DFT results

Within DFT-r2SCAN, Co3S8 (R-3) is found to have a density of states at the Fermi level of 0.18 per eV per atom.
Sr2Rh2Br (P63/mmc) was studied in r2SCAN+rVV10, where its reflectance (λ = 450 nm) equals 44 %, its reflectance (λ = 550 nm) equals 41 %, its reflectance (λ = 633 nm) equals 39 % and its reflectance (λ = 650 nm) equals 38 %.
Within DFT-r2SCAN, Ca5Pt2Ge (I4/mcm) is found to have a plasma energy of 2.20 eV, a root mean square (RMS) electron velocity on the Fermi surface of 2.96 ×10⁵ m/s, a λ × ρ<sub>0</sub> of 33.8 ×10⁻¹⁶ Ω m², an ω<sub>p</sub>,min of 1.90 eV, a Drude plasma energy (maximum over directions) of 2.34 eV and a product of resistivity and electron mean free path along the most favourable axis of 30.8 ×10⁻¹⁶ Ω m².
Sn<sub>2</sub>OF<sub>5</sub> (C2/m) was studied in DFT-r2SCAN, where its modulus of rigidity equals 26.1 GPa, its Young's modulus equals 68.0 GPa, its Poisson ratio equals 0.30, its density equals 5.05 g/cm3, its K equals 54.4 GPa and its universal anisotropy index (5G_V/G<sub>R</sub> + K<sub>V</sub>/K<sub>R</sub> − 6) equals 3.0.
Within r2SCAN+U, La2AlVO6 (P21/c) is found to have a Néel transition temperature of 17 K, a mean-field transition temperature T<sub>MF</sub> of 21 K, a paramagnetic Curie temperature θ<sub>p</sub> of -17 K, a bandwidth of the spin-wave dispersion of 6.1 meV, a max. magnon speed of 3.0 km s⁻¹ and a lowest magnon propagation speed of 2.1 km s⁻¹.
Within DFT-r2SCAN, TiPdAu<sub>4</sub> (C2/m) is found to have an elastic modulus c<sub>44</sub> of 38.8 GPa, an elastic modulus c<sub>55</sub> of 43.9 GPa, an elastic modulus c<sub>66</sub> of 53.3 GPa, an elastic modulus c<sub>15</sub> of 19.6 GPa, an elastic modulus c<sub>25</sub> of -11.9 GPa and an elastic modulus c<sub>35</sub> of 0.2 GPa.
Within r2SCAN+rVV10 shifted to the HSE06 gap, Pt<sub>2</sub>TeSe<sub>3</sub> (C2/m) is found to have a long-wavelength refractive index of 4.02, an electronic dielectric constant of 16.2, a n(589 nm) of 4.43, a long-wavelength birefringence of 0.562, a 589 nm birefringence of 1.815 and a direct absorption edge (α = 1 μm⁻¹) of 1.14 eV.
Within r2SCAN+rVV10, Ba2GdAg5Se6 (C2/m) is found to have a b-axis hole effective mass of 0.39 m0, a hole effective mass along a direction 21° from [10−1] of 1.1 m0 and a hole effective mass along a direction 9° from [101] of 2.1 m0.
Pd<sub>3</sub>Ag<sub>4</sub> (Immm) was studied in DFT-r2SCAN, where its mean atomic volume equals 16 Å3/atom.
Ba<sub>2</sub>Ta<sub>6</sub>O<sub>15</sub>(SeO<sub>3</sub>)<sub>2</sub> (C2/m) was studied in DFT-r2SCAN, where its average Ba Bader charge equals 1.69 e, its average Ta Bader charge equals 3.05 e, its average Se Bader charge equals 2.07 e and its average O Bader charge equals -1.23 e.
NaSrNb2O6F (I-4m2) was studied in DFT-HSE06, where its calculated smallest valence-to-conduction band separation at the same k-point equals 4.19 eV and its calculated band-gap energy (incl. SOC) equals 3.37 eV.
Within r2SCAN+rVV10, C7H5CaNO5 (P21/c) is found to have an average Ca Bader charge of 1.67 e, an average C Bader charge of 0.66 e, an average O Bader charge of -1.29 e, an average N Bader charge of -1.32 e and an average H Bader charge of 0.30 e.
NaPbAs (P6<sub>3</sub>mc) was studied in r2SCAN+rVV10 shifted to the HSE06 gap, where its ordinary refractive index at 589 nm equals 5.18 and its n<sub>c</sub>(589 nm) equals 4.17.
Within r2SCAN+rVV10, Bi<sub>4</sub>As<sub>3</sub>Te (Pm) is found to have an electron occupation of the 4p subshell per arsenic atom of 3.6, a band center ε_4p − E<sub>F</sub> of occupied As states of -3.21 eV, an electron occupation of the 5s subshell per tellurium atom of 1.9, a band center ε_5s − E<sub>F</sub> of occupied Te states of -11.81 eV, an electron occupation of the 5p subshell per tellurium atom of 4.3 and a band center ε_5p − E<sub>F</sub> of occupied Te states of -3.44 eV.
Within DFT-r2SCAN, Rh<sub>3</sub>In<sub>2</sub>Sb (Cmcm) is found to have an electron occupation of the 4d subshell per rhodium atom of 8.5, a band center ε_4d − E<sub>F</sub> of occupied Rh states of -2.17 eV, an electron occupation of the 5s subshell per indium atom of 1.2, a band center ε_5s − E<sub>F</sub> of occupied In states of -5.52 eV, an electron occupation of the 5p subshell per indium atom of 1.8 and a band center ε_5p − E<sub>F</sub> of occupied In states of -2.98 eV.
Within DFT-r2SCAN, La<sub>2</sub>PdCu<sub>3</sub>P<sub>4</sub> (P-4m2) is found to have a mean imaginary part of the interband dielectric function from 800 to 2500 nm of 20.